| formula | space group | case | method | remark | result |
|---|---|---|---|---|---|
| reaction Hf(CH3O)(MeCp)2(CH3)* → Hf(CH3O)(MeCp)(CH3)* + (MeCp)* on Hf/N-terminated HfN(100) | - | - | optB88-vdW//rev-vdW-DF2 | this method puts whole depositions too far uphill | reaction energy for separately adsorbed reactants and products -0.91 eV |
| 4H-SiC | - | pair made of a substitutional Ti impurity at the Si site and F in an interstitial position, 4H polytype, charge +1, nearly C3v symmetry, local vibrational mode: the only one, mainly a stretch of C-F | DFT (r2SCAN) | may lie within the host's longitudinal optical band | harmonic wavenumber 1001 cm^-1; ω$_{harm}$ (one ¹²C → ¹³C, 1.44 Å from defect F) 988 cm^-1 |
| reaction (Cp)* → cyclo[CCHCHCHCH]* + H* on Co/Si-terminated CoSi(100) precovered with 15.4 Si per nm² | - | slab area 1.17 × 10⁻¹⁴ cm² per cell | optB88-vdW//rev-vdW-DF2 | not checked against measurements; the surface itself rearranges; the layer rearranges into a higher form than its reference, and a lower one may exist | reaction energy for separately adsorbed reactants and products 0.22 eV |
| an In dangling bond (backed by two P and one O) with Si in place of the In near the interface of HfO2 on In-terminated InP(001) | - | 1.0 Å into the InP from interface 2, the lower cation-terminated (001) face of InP against HfO2 | DFT (r2SCAN) | one site in one model; shallow levels aren't counted | q (E$_{VBM}$ ≤ E$_F$ ≤ E$_{CBM}$, InP) 2 e |
| cubic Y$_2$O$_3$ | - | pair made of H in an interstitial position and H in an interstitial position, charge -1, spin 1/2, about C3 symmetry, nucleus: Y with 6 O at 2.26 to 2.32 Å and 1 H at 2.46 Å, 2.46 Å from the atom with the most spin, mean of 3 alike | hybrid DFT (HSE06) | this charge is never the stable one | N↑ − N↓ in the atom's Voronoi cell -0.003 electrons; PAW-sphere s spin population of the atom -0.002 electrons; integrated p spin density inside the atomic PAW sphere -0.003 electrons; integrated d spin density inside the atomic PAW sphere -0.003 electrons; f-projected spin magnetization within the atom's PAW sphere 0.003 electrons |
| Ga3AlP4 | P-43m | Ni on Ga's site, an ordered alloy | r²SCAN with HSE06 band edges | this method missed its lab check on levels | zero-phonon line for electron capture in charge state 0 1.41 eV; E$_{rel}$ (e⁻ capture at q = 0) 0.19 eV; mean energy of the phonons coupled to electron capture by a center of charge 0 32 meV; lower bound on the electron–phonon coupling strength (Huang–Rhys S) for electron capture at defect charge 0 5.9; classical barrier for electron capture by multiphonon emission at a center of charge 0 1.98 eV; PL FWHM (300 K, electron capture, initial charge 0) 0.25 eV |
| BN | - | N recoil, hexagonal BN structure, atom with 3 B neighbours, 192 atoms at 0 K, lattice from r2SCAN+rVV10, recoil direction [1 -0.27 -0.73 -0.74] (64° from a bond), passing 0.7 Å from the B atom 4.0 Å along the path, one run with a 29.7 eV recoil | r²SCAN molecular dynamics | - | t(E$_{pot}$,max) 52.8 fs; distance between the recoiling atom and its original site at the time of maximum PE 2.67 angstrom; minimum B–B pair separation r$_{min}$ attained in the simulation box 1.97 angstrom; shortest B-N interatomic distance in the supercell during the trajectory 1.19 angstrom; minimum N–N pair separation r$_{min}$ attained in the simulation box 1.30 angstrom |
| Ni(111) (clean surface) | - | ordered monolayer of the carboxylic acid C11H5F17O2 (R-COOH → RCOO* + ½ H2, R = 1H,1H,2H,2H-perfluorodecyl), surface density 2.4 molecules per nm², 1 in each cell | rev-vdW-DF2 | this kind of calculation missed its lab check | film thickness from the topmost atom of the uncoated substrate to the topmost atom of the monolayer, ignoring hydrogen 11.0 angstrom |
| ZrN | Fm-3m, cubic | random substitution of zirconium by silicon, c = 5.8/100 per lattice site, or 12% relative to Zr sites only | r²SCAN on PBEsol geometries | - | approx. Zr share of PDOS(E$_F$) 80 %; approx. N share of PDOS(E$_F$) 17 %; approx. Si share of PDOS(E$_F$) 3 % |
| amorphous oxide of In and Ga in the atomic ratio 1:1 | - | In atom (bonded to 4 O; 3.51 Å from the defect) at an O vacancy (charge 0; the missing O was bonded to 1 In and 2 Ga; nearest metals Ga at 1.5 Å, Ga at 1.7 Å, In at 2.3 Å, In at 3.5 Å and In at 3.6 Å) | DFT (r2SCAN) | not checked against measurements; a learned potential made the glass; with the core hole its sign may differ | In 1s BE shift (initial state only) vs. mean In BE of the defect-free film 0.12 eV; In 1s binding energy shift without final-state effects, relative to the same atom in the absence of the defect 0.05 eV |
| Ta2N | P-31m | Sb migration by the interstitial mechanism | DFT (r2SCAN) | - | Bader charge on Sb at the saddle point -0.69 e; Sb magnetic moment at the saddle point 0 Bohr magnetons; relaxation volume at the saddle point 24.3 Å^3; d$_{min}$(Sb-Ta) at the TS 2.40 angstrom; d$_{min}$(Sb-N) at the TS 2.81 angstrom |
| diamond cubic Si | Fd-3m, cubic | pair made of a Te substitutional and C in an interstitial position, μ$_{tot}$(q = +2) = 0 μB, μ$_{tot}$(q = +1) = 1 μB | DD-r²SCAN | - | configuration-coordinate difference ΔQ between the q = +2 and q = +1 equilibrium geometries 6.00 amu^½ Å; ΔR$_{max}$ between charge states +2 and +1 0.59 angstrom |
| rocksalt Al$_{0.67}$Sc$_{0.33}$N co-doped with 2.08% Si on the cation sublattice and 2.08% C on the anion sublattice | - | fully relaxed, single Al$_{31}$Sc$_{16}$SiCN$_{47}$ SQS | DFT (r2SCAN) | the same calculation in r2SCAN+rVV10 missed its lab check | relative energy (wurtzite phase = 0) 173.9 meV per formula unit |
| uncharged 180° domain wall in an NbOI2-type monolayer of NbOClI (Cl above, I below) | - | started within a pair of chains, two walls per 4 cells | r²SCAN+rVV10 | not checked against measurements; the wall may be at a saddle, and functionals differ widely | domain wall energy (negative if stripe domains are favored) 0.36 meV/Å; wall width (steepest-slope definition, between rows) 3.1 angstrom; ratio of the peak polar displacement between domain walls to that of the monodomain layer 1 |
| the reaction HCOOH* → COOH* + H* on Mo(110) precovered with 3.6 PF3 per nm² | - | 1.12 nm² cell | r²SCAN+rVV10//rev-vdW-DF2 | the same calculation in rev-vdW-DF2 missed its lab check on clean surfaces' barriers; any barrier to entering the layer is left out | E$_{TS}$ − E(gas-phase reactant) -1.61 eV |
| (101)-oriented α-cristobalite SiO$_2$ with a single-silanol surface concentration of 4.9 × 10¹⁴ cm⁻² | - | V atom (in C6H18N3V; bonded to 3 N, and to O of the surface) of the adsorbed product of the step O-H* + V(NMe2)4 → O-V(NMe2)3* + HNMe2, areal coverage of 0.61 per square nanometer | PBEsol ΔSCF on r²SCAN+rVV10 geometries | not checked against measurements; the product may have lower forms; about the mean of a spin-split line; less sure for a transition metal in a compound | V 2p3/2 core-electron binding energy shift (ΔCEBE) from V attached to O and 3 Cl in gaseous VOCl$_3$ -4.05 eV |
| interstitial Rh in amorphous Ge$_2$As$_3$Se$_5$ | - | ground-state site in each structural model, averaged over models | DFT (r2SCAN) | not checked against measurements; a learned potential made the glass; the guest binds to a flaw of the glass in some cells; inside a band | (3+/+) thermodynamic transition level above the valence band edge -0.13 eV |
| amorphous oxide of In and Ga in the atomic ratio 2:1 | - | Ga atom (bonded to 5 O; 3.60 Å from the defect) at an O vacancy (charge 0; the missing O was bonded to 2 In and 2 Ga; nearest metals Ga at 1.6 Å, Ga at 1.7 Å, In at 2.6 Å, In at 2.8 Å and Ga at 3.4 Å) | HSE06 on r²SCAN geometries | such values missed their lab check; a learned potential made the glass; includes a lasting rearrangement of the glass | ⁷¹Ga NMR quadrupolar coupling parameter C_Q 15.0 MHz |
| a regular Si-O bond near the interface of SiO2 on the polar faces of 4H-SiC (model 3) | - | 0.2 Å into the amorphous SiO2 from interface 1, the Si face, (0001), of 4H-SiC against SiO2, total charge 0, reaction: Si-O + HF → Si-F + H-O | r²SCAN+rVV10 | one path at one site in one model; not checked against measurements | forward reaction barrier 0.74 eV; E$_a$,rev 1.56 eV; ΔE$_{rxn}$ -0.82 eV |
| SnO$_2$ | P4$_2$/mnm, tetragonal | rutile-type, [001] uniaxial tension, all other stress components relaxed | DFT (r2SCAN) | this method missed its lab check; in r2SCAN an instability sets in before the peak | theoretical tensile strength, taken at the first true-stress peak 36.0 GPa; theoretical strength as a fraction of the modulus of elasticity E 0.109 |
| periclase (MgO) | - | pair made of a substitutional N impurity at the O site and a substitutional Na impurity at the Mg site, charge +3, spin 1/2, about C1 symmetry, nucleus: O with 1 N at 1.37 Å and 6 Mg at 2.18 to 2.47 Å, 1.37 Å from the atom with the most spin | hybrid DFT (HSE06) | - | integrated p spin density inside the atomic PAW sphere 0.115 electrons |
| RhCl3* → RhCl2* + Cl* on Si-terminated RhSi(011) (MnP type, b < a < c) with 15.2 H nm⁻² preadsorbed | - | 1.58 nm² cell | rev-vdW-DF2 | this method missed its lab check on clean surfaces' barriers; an adsorbed state may be short-lived; the saddle has no imaginary mode on a rigid slab | energy barrier for the surface reaction from the adsorbed initial state 0.71 eV |
| Hf$_{0.5}$Zr$_{0.5}$O$_2$:Al (Pca2₁, 12.5% cation-site substitution, 3.12% of O sites vacant for charge balance) | - | lattice-matched to the polar phase's (001) plane under 0% biaxial strain, own minimum-energy orientation, cation disorder from a single Hf$_{14}$Zr$_{14}$Al$_4$O$_{62}$ SQS | r²SCAN+rVV10 | the best-oriented polar phase is strongly distorted | effective number of nearest neighbors of Al 5.1; mean bond length around Al 1.903 angstrom; effective number of nearest neighbors of Hf 6.3; mean bond length around Hf 2.112 angstrom; effective number of nearest neighbors of Zr 6.4; mean bond length around Zr 2.132 angstrom |
| pseudomorphic Al$_{0.25}$Ga$_{0.75}$N/GaN(0001) | - | N atom (bonded to 4 Ga at 1.91 to 1.96 Å; 3.2 Å from the defect's centre; 1.6 Å into the GaN from the interface at the Ga face (0001) of GaN) at an N vacancy with added O (charge +1; 1.6 Å into the GaN from the interface at the Ga face (0001) of GaN) in a stack | PBEsol ΔSCF on HSE06 geometries | atoms' shifts narrowly missed their lab check; one small model of the interface; the alloy is an ordered stand-in | N 1s binding energy minus its average over interior sites of the GaN without the defect 0.48 eV; ΔE$_{init}$(N 1s) relative to the mean binding energy inside defect-free GaN 0.47 eV; final-state contribution to the N 1s binding-energy shift relative to the mean line inside defect-free GaN 0.01 eV |
| the aqueous equilibrium [TiO(H2O)5]²⁺ + C6H5NO2 ⇌ [TiO(C6H5NO2)(H2O)4]²⁺ + H2O | - | ligand, in any protonation state: picolinate | r²SCAN-D4/SMD//B3LYP-D4 with 12 explicit outer waters | not checked against measurements, and ωB97M-V/SMD's mean absolute error on binding constants is 2.5 log units | logarithm of the equilibrium constant (log_10 K) at 25 °C 2.4 |
| amorphous In-Ga-Zn oxide (In:Ga:Zn = 2:1:1) | - | O atom (bonded to 1 In, 1 Ga and 1 Zn; 3.79 Å from the defect) at an O vacancy (charge +2; the missing O was bonded to 3 In and 1 Zn; nearest metals In at 2.2 Å, In at 2.4 Å, In at 2.4 Å, Zn at 2.9 Å and Ga at 3.5 Å) | DFT (r2SCAN) | such values missed their lab check; a learned potential made the glass; includes a lasting rearrangement of the glass | ¹⁷O quadrupolar coupling constant C_Q 4.44 MHz; asymmetry η$_Q$ of the quadrupole coupling tensor 0.61 |
| clean Si0.5Ge0.5(001)-2×1 | - | band of the antisymmetric deformation of CH3 bonded to Si (2 modes per cell) at the reacting site after the step SiH3CH3(g) → SiH2CH3* + H* (at the two atoms of one dimer (bare Si and bare Si)), 2.5 nm² cell | DFT (PBEsol) | not checked against measurements; the product may have lower forms | absolute IR intensity A per cell (E-field perpendicular to the surface) 4.0 km/mol |
| amorphous InGaZnO_x (In/Ga/Zn molar ratio 1/3/2) | - | Ga atom (neighbours O at 1.88, 1.88 and 1.90 Å; nearest metal Zn at 2.98 Å; 2.13 Å from the defect) with the most spin in its sphere at an O vacancy holding one H (charge 0; as H on metal; the missing O was bonded to 2 Ga and 1 Zn; nearest metals Ga at 2.0 Å, Zn at 2.0 Å, Ga at 2.1 Å, Ga at 3.4 Å and Zn at 3.9 Å) | HSE06 on r²SCAN geometries | a learned potential made the glass; this form is never the stable one in HSE06 | integrated s spin density within the atom's PAW sphere 0.206 electrons; p component of the local spin magnetization in the PAW sphere 0.146 electrons; on-site d spin population (PAW sphere) -0.001 electrons |
| gaseous Ir(SiH3)(CO) | - | name: carbonyl(silyl)iridium | binary-encounter-Bethe (BEB) theory on G0W0 levels//ωB97X-D3(BJ) | not checked against measurements | σ$_{ion}$ (total, electron impact, 10 eV) 0.599 Å²; σ$_{ion}$ (total, electron impact, 12 eV) 1.75 Å²; σ$_{ion}$ (total, electron impact, 15 eV) 3.93 Å²; σ$_{ion}$ (total, electron impact, 20 eV) 7.39 Å²; σ$_{ion}$ (total, electron impact, 30 eV) 11.9 Å²; σ$_{ion}$ (total, electron impact, 50 eV) 15.0 Å² |
| aqueous Ga-O scission with the HF/H$_3$O⁺ pair as the etchant (GaCl$_2$(H$_2$O)-OGa(OH)$_2$(H$_2$O) cluster for Ga$_2$O$_3$) | - | 3 extra explicit H2O, [preassociated etchant] = 1 M, via initial coordination of the entering group to the metal | LC-ωPBE-D3(BJ)/SMD//B3LYP-D4 | this method missed its lab check; the change with temperature is unreliable; rough, as its top isn't a saddle; the metal has fewer neighbors than in many solids, so may react far more easily than its film; the metal may hold too few waters; ωB97M-V's barriers on metals are below measured ones; forms with a further bridge, which can be much lower, were left out | log10 k (Eyring, per bond, k in s⁻¹, 80 °C, 1 M preassociated etchant) 9.2 |
| aq. H$_2$O$_2$ oxidation of Si(GeH$_3$)(OH)$_2$-GeH$_3$ (Si-Ge bond, SiGe cluster model) | - | stepwise oxidation mechanism, 4 additional explicit waters, etchant concentration 1 mol/L | r²SCAN-D4/SMD//B3LYP-D4 | this method missed its lab check; the change with temperature is unreliable; ωB97M-V's barriers for Ge and SiGe are far above those from measured etch rates | log10 of the pseudo-first-order Eyring rate constant per bond in s⁻¹ at 80 °C and 1 mol/L etchant 3.4 |
| gaseous CuH(acac) | - | name: (acetylacetonato)hydridocopper | binary-encounter-Bethe (BEB) theory on G0W0 levels//ωB97X-D3(BJ) | not checked against measurements | σ$_{ion}$ (total, electron impact, 10 eV) 0.160 Å²; σ$_{ion}$ (total, electron impact, 12 eV) 0.750 Å²; σ$_{ion}$ (total, electron impact, 15 eV) 2.15 Å²; σ$_{ion}$ (total, electron impact, 20 eV) 5.63 Å²; σ$_{ion}$ (total, electron impact, 30 eV) 11.1 Å²; σ$_{ion}$ (total, electron impact, 50 eV) 16.4 Å² |